| formula | symmetry | case | functional | theoretical VBM–CBM gap [eV] |
|---|---|---|---|---|
| stannite-type CdCu2SiTe4 | - | (100) in-plane biaxial strain of -1.5% | SOGGA11-X | 2.92 |
| TiNbSe4 | Cmmm | - | DFT-HSE06 | 0.00 |